CuAl21S32 (space group P-4m2)
functional: r2SCAN+rVV10
magnetic moment: 0.00 μB/atom

CaHf2N2 (space group P3m1)
functional: r2SCAN meta-GGA
density ρ: 9.26 g/cm3
cohesive energy: 6.28 eV/atom
density of states at the Fermi level: 0.152 per eV per atom

Ba14PbBi6In6UO42 (space group R-3)
functional: r2SCANh
volume per atom: 15.3 Å³/atom

Tl3CdBr2Cl3 (space group C2/m), (20-1) surface
functional: r2SCAN+rVV10
surface energy per unit area: 0.32 J/m²